Calculated properties

Within RPBE//rev-vdW-DF2, the SiClN(CH3)2* → SiN(CH3)2* + Cl* step on ruthenium/silicon-terminated CsCl-type RuSi(110) (remark: not checked against measurements) is found to have a reaction energy with each species adsorbed separately of 0.38 eV.
the gas-phase reaction V(OMe)4 + H2O → V(OH)(OMe)3 + MeOH was studied in r²SCAN-D4//PBE0-D3(BJ) (remark: not checked against measurements; the saddle lies below the separated products; the barrier from the reactants' complex may be much higher), where its apparent enthalpy barrier of the single step at 298 K, relative to infinitely separated reactants equals 7.1 kJ/mol.
Within B2GP-PLYP-D3(BJ)//ωB97X-D3(BJ), the gas-phase dissociative ionization e⁻ + Rh(iPr-amd)(CO)2 → Rh(CO)2⁺ + iPr-amd + 2 e⁻ (iPr-amd: N,N'-diisopropylacetamidinato) (remark: not checked against measurements; a ground state's spin is unsure) is found to have a thermodynamic energy threshold E_thr at 0 K of 12.30 eV.
Within ωB97X-D3(BJ), gaseous AlF2(NH2) (name: amidodifluoroaluminium) is found to have an Al(center)–F(ligand) distance of 1.647 Å, a R_Al–N of 1.749 Å, a F-Al-F bond angle of 119 deg and a F–Al–N valence angle of 121 deg.
The F–vacancy complex in Ta in Im-3m (F next to 5 Ta) was studied in DFT (r2SCAN) (remark: not checked against measurements), where its vacancy trapping energy of interstitial fluorine neglecting zero-point energy (positive when trapping is favorable) equals 1.87 eV and its interstitial F–vacancy binding energy including zero-point energy (positive = attractive) equals 1.88 eV.
Within r²SCAN+rVV10, an otherwise bare In2O3(111) slab in the bixbyite structure carrying 3.4 adsorbed HCl per nm² (1.78 nm² cell) is found to have a mean Bader charge per added chlorine atom bonded to 2 In of -0.66 e and an average Cl–In distance for added Cl with 2 bonded In neighbours of 2.665 Å.
Within ωB97M-V//ωB97X-D3(BJ), the gas-phase dissociation CH2OH⁻ → HCHO + H⁻ (parent molecule: hydroxymethyl radical) (remark: not checked against measurements; the ion is at best metastable) is found to have an energy of dissociation at 0 K of 0.26 eV.
the gas-phase ion-pair formation e⁻ + RhCp(PH3) → Rh(PH3)⁺ + Cp⁻ + e⁻ was studied in B2GP-PLYP-D3(BJ)//ωB97X-D3(BJ) (remark: not checked against measurements; a ground state's spin is unsure), where its thermodynamic energy threshold E_thr at 0 K equals 8.05 eV.
An O atom (bonded to 2 Ga and 1 Zn; 3.86 Å from the defect) at interstitial H (charge +1; as a hydroxyl; nearest metals Zn at 2.4 Å, Zn at 2.5 Å, Zn at 2.5 Å, In at 2.7 Å and Ga at 2.9 Å) in InGaZnO4 (amorphous) was studied in DFT (r2SCAN) (remark: such values missed their lab check; a learned potential made the glass), where its nuclear quadrupole coupling constant C_Q of ¹⁷O equals 4.74 MHz and its η (EFG) equals 0.29.
the (221) TiN surface in Fm-3m (unreconstructed, vicinal to N-ended (111), second lowest-energy edge termination in PBEsol at midway chemical potentials, whose least coordinated atom is N with 2 neighbours, with 0.33 more N atoms per period than the crystal and its terraces would have) was studied in LDA on rescaled PBEsol geometries (remark: not checked against measurements), where its work function equals 7.54 eV. Measurements on TiN (Fm-3m) find a work function of 3.74 eV.
The H–C complex (H_i–C_B) in c-BN (charge 0, atom: N with 1 C at 1.48 Å and 3 B at 1.53 to 1.60 Å, 1.5 Å from the defect) was studied in DFT (r2SCAN), where its net Bader charge on N in the ground state equals -1.84 e and its Δq_Bader(N) relative to the pristine bulk equals 0.35 e.
Within optB88-vdW//rev-vdW-DF2, CH3NCH2 adsorbed on the (111) facet of CoSi2 with Si as the terminating layer (remark: the same calculation in rev-vdW-DF2 missed its lab check on binding energies) is found to have a harmonic Gibbs free energy of adsorption at 10 Pa and 200 °C of -0.06 eV, a harmonic Gibbs free energy of adsorption at 10 Pa and 300 °C of 0.22 eV and a harmonic Gibbs free energy of adsorption at 10 Pa and 400 °C of 0.50 eV.
Within CCSD(T)//ωB97X-D3(BJ), the gas-phase dissociative ionization e⁻ + SbMe3 → SbMe2 + CH3⁺ + 2 e⁻ (remark: not checked against measurements) is found to have a thermodynamic energy threshold E_thr at 0 K of 12.30 eV.
Within RPBE, the bcc Mo(110) / 7.5 F atoms per nm² / CsCl-type NiAl(110) junction (listed from the bottom up, matched at 9:6 surface cells, strained by up to 2.5%, each crystal's close-packed rows turned from the last one's by 16°) (remark: the same calculation in r2SCAN missed its lab check; an idealized interface; the parted faces rebuild; a lower structure may exist) is found to have a work of separation at the weakest cut of 1.03 J/m².
Within ωB97X-D3(BJ), the reactant complex of the gas-phase reaction HfCpCl3 + Si(OCH3)(OSiH3)3 → Hf(OSi(OSiH3)3)CpCl2 + CH3Cl (singlet; second reactant: a molecular model of a methoxy group; surface modeled: silica) is found to have a separation of the carbon and chlorine atoms between which the reaction forms a bond of 3.44 Å and a MBO of the C–Cl bond that forms in the reaction of 0.00.
the gas-phase ion-pair formation e⁻ + BMeBr2 → BMeBr⁺ + Br⁻ + e⁻ was studied in r²SCAN-D4//ωB97X-D3(BJ) (remark: not checked against measurements), where its thermodynamic energy threshold E_thr at 0 K equals 7.69 eV.
Within ωB97M-V/SMD//B3LYP-D4, the aqueous cleavage of the Si-O bond of Si(OH)2-O in the ring Si(OH)2O(SiH2O)4 (a cluster model of SiO2) by acid hydrolysis with H3O⁺ (3 further explicit waters, etchant at 1 mol/L, associative path) (remark: this method missed its lab check; probably too high, as the hydronium must stay beside the bond) is found to have a free energy of the pre-reaction complex with respect to the isolated reactants at 25 °C of 28.3 kJ/mol, a ΔG_TS1 relative to the sum of the isolated reactants (Si–O bond making, T = 25 °C) of 76.4 kJ/mol, a free-energy difference at 25 °C (first intermediate, an adduct, minus separated reactants) of 76.0 kJ/mol, a TS2 free energy referenced to the free reactants (H-transfer step, T = 25 °C) of 86.2 kJ/mol, a Gibbs free energy of the second intermediate (adduct) relative to the separated reactants at 25 °C of 83.0 kJ/mol and a Gibbs free energy at 25 °C of the 3rd activated complex (Si-O bond scission plus 2 hydrogen transfers) minus that of the isolated reactants of 87.4 kJ/mol.
Within rev-vdW-DF2, Ru(EtCp)2 adsorbed on Mo(110), with half a layer of O in threefold hollows (2×1) (coverage 0.89 per nm², intact) (remark: not checked against measurements) is found to have an adsorbate binding energy Eb (more negative = stronger binding) of -0.90 eV.
P42/nmc tetragonal ZrO2, Ga on 6.25% of cation sites, compensating O vacancies on 1.56% of O sites (clamped to the polar phase's (111) plane at -1% biaxial strain, in its own lowest orientation, one quasi-random Zr30Ga2O63 cell) was studied in r²SCAN+rVV10, where its Z*(Ga), mean equals 3.34 e, its Z*(Zr), mean equals 5.38 e and its Z*(O), mean equals -2.67 e.
Within scalar-relativistic ωB97M-V, a free pair of neutral cesium and thallium atoms (lowest electronic state found, relative to the separate atoms) (remark: not checked against measurements; lacks spin-orbit coupling, which matters here) is found to have an interaction potential at an internuclear distance of 1.2 Å of 164.1 eV, an interaction potential at an internuclear distance of 1.3 Å of 110.7 eV, an interaction potential at an internuclear distance of 1.4 Å of 76.06 eV, an interaction potential at an internuclear distance of 1.5 Å of 52.99 eV, an interaction potential at an internuclear distance of 1.6 Å of 37.31 eV and an interaction potential at an internuclear distance of 1.8 Å of 18.89 eV.
Within RPBE//rev-vdW-DF2, the surface reaction SiHCl3* → SiCl3* + H* on the Si-terminated MnP-type RhSi(011) surface (axes b < a < c) (remark: not checked against measurements) is found to have a reaction energy with each species adsorbed separately of -0.59 eV.
Within B2GP-PLYP-D3(BJ)//ωB97X-D3(BJ), gaseous CoFCl (name: chlorofluorocobalt) (remark: not checked against measurements) is found to have a vertical ionization energy of 11.07 eV and an adiabatic IE of 10.88 eV.
An ordered monolayer of the alcohol C8H18O (R-OH → RO* + ½ H2, R = octyl) on bare Co(0001) (5.44 molecules per nm², 2 per cell) was studied in BEEF-vdW on rev-vdW-DF2 geometries (remark: this kind of calculation missed its lab check; such changes were mostly too negative), where its work function shift relative to the uncoated surface equals -1.90 eV.
Within LDA on r²SCAN+rVV10 geometries, the CoSi2(001)/Pca2_1-Hf0.5Zr0.5O2(001)/CoSi2(001) junction in short circuit with Co termination of both electrodes (8 cation planes thick, ordered alloy, fluorite-type CoSi2 strained to fit the film, abrupt single-domain model, polarization counted from cubic fluorite) (remark: not checked against measurements; the electrode is strained by up to 5.1%) is found to have an out-of-plane electric field E_film (negative if opposed to the polarization P) of 6.0 MV/cm.
Within RPBE on r²SCAN+rVV10 geometries, a wurtzite AlN(0001) film sandwiched between two Mo(110) electrodes under short-circuit boundary conditions (8 cation planes thick, bcc Mo strained to fit the film, abrupt single-domain model) (remark: the same calculation in HSE06 missed its lab check) is found to have an electron barrier Φe at the interface with negative bound polarization charge of 1.93 eV, an electron barrier height for polarization directed toward the interface of 2.54 eV, a hole barrier height for polarization directed away from the interface of 2.43 eV and a p-type Schottky barrier with polarisation pointing towards the interface of 1.82 eV.
The reaction HfCp(NMe2)3 → C11H22HfN3* + H* (by C-H scission; HfCp(NMe2)3 = (cyclopentadienyl)tris(dimethylamido)hafnium) at a full inhibitor layer of C6H6 (bound by C6H6 → C6H6*; 2.5 per nm²) on clean Ru(0001) surface (1.57 nm² cell, gas at 10 Pa) was studied in transition-state theory on optB88-vdW//r²SCAN+rVV10 (remark: not checked against measurements; includes a rearrangement of the surface; the inhibitors move aside, over an unknown barrier; with estimated vibrations), where its log kb (base 10, backward reaction, s⁻¹) at 250 °C equals 7.2.
An O atom (bonded to 3 In; 3.29 Å from the defect) at an O vacancy (charge 0; the missing O was bonded to 3 In and 1 Ga; nearest metals Ga at 1.6 Å, In at 1.9 Å, In at 2.4 Å, In at 2.5 Å and In at 3.7 Å) in indium gallium oxide (amorphous, 3 In per 1 Ga) was studied in LAK on r²SCAN geometries (remark: such values missed their lab check; a learned potential made the glass), where its nuclear quadrupole coupling constant C_Q of ¹⁷O equals 2.42 MHz.
the reaction H2O* + Cl* → HCl* + OH* on Rh(111) precovered with 6.0 Cl per nm² (1.01 nm² cell) was studied in rev-vdW-DF2 (remark: the barrier may be too high, as the path starts above the reactants' lowest state), where its dTS(O-H), breaking bond equals 1.30 Å, its TS H···Cl distance (bond formation) equals 1.48 Å, its imaginary frequency of the transition state (magnitude, rigid slab) equals 266 cm-1, its net adsorbate charge at the transition state from Bader analysis equals -0.51 e and its ZPE correction to the forward barrier equals -0.17 eV.
Within ωB97M-V/C-PCM//B3LYP-D4, water attack on the SiN_x model cluster Si(NH2)(OH)2-NHSiH3 in the aqueous phase with rupture of the Si–N bond (3 further explicit waters, in pure water, associative path) (remark: this method missed its lab check) is found to have a free energy of the pre-reaction complex with respect to the isolated reactants at 25 °C of 25.2 kJ/mol, a first transition-state Gibbs energy referenced to infinitely separated reactants (silicon–oxygen bond formation and 2 hydrogen transfers, 25 °C) of 60.8 kJ/mol, a free-energy difference at 25 °C (first intermediate, an adduct, minus separated reactants) of -9.8 kJ/mol, a TS2 free energy referenced to the free reactants (H-transfer step, T = 25 °C) of 37.1 kJ/mol, a Gibbs free energy of the second intermediate (adduct) relative to the separated reactants at 25 °C of 35.8 kJ/mol and a ΔG(separated reactants → adduct IM3) at 25 °C of 24.9 kJ/mol.
the reaction Si3H8* + Cl* → SiH3SiH2SiH2* + HCl* on Si-terminated TaSi2(10-12) was studied in RPBE//rev-vdW-DF2 (remark: only an estimate, as no saddle converged), where its activation barrier with respect to the separately adsorbed reactants equals 0.78 eV.
Within DD-RSH-CAM, Mg-site Fe (FeMg) in MgO in Fm-3m (remark: this method missed its lab check on levels) is found to have a zero-phonon energy for hole capture at a centre of charge 0 of 4.69 eV, a Franck-Condon shift dFC for capture of a hole by a center of charge 0 of 1.36 eV, an average phonon energy ⟨ħω⟩ for hole trapping at a defect of charge 0 of 77 meV, a lower bound on the Huang–Rhys factor S for hole capture in charge state 0 of 17.7, a crossing-point barrier for nonradiative multiphonon hole capture by the center in charge state 0 of 2.04 eV and an emission maximum assuming radiative hole capture by a center of charge 0 of 3.33 eV.
Within HSE06 on r²SCAN geometries, an O atom (bonded to 2 In and 1 Zn; 2.96 Å from the defect) at interstitial H (charge -1; as H on metal; nearest metals Zn at 1.6 Å, In at 2.1 Å, Ga at 2.7 Å, In at 2.8 Å and In at 3.3 Å) in amorphous mixed oxide of indium, gallium and zinc in the atomic proportions 2:2:1 (remark: such values missed their lab check; a learned potential made the glass; usually not the lowest form at this charge; includes a lasting rearrangement of the glass) is found to have a nuclear quadrupole coupling constant C_Q of ¹⁷O of 5.09 MHz.